amorphous InGaZnO4 of low density (4.75 g/cm³), Zn atom (bonded to 4 O; 3.42 Å from the defect) at interstitial H (charge +1; as a hydroxyl; nearest metals Zn at 2.5 Å, Ga at 2.6 Å, Zn at 2.6 Å, In at 2.6 Å and In at 2.8 Å) | r²SCAN (remark: such values missed their lab check; a learned potential made the glass) | QCC C_Q for Zn-67: 27.5 MHz | EFG asymmetry parameter η: 0.29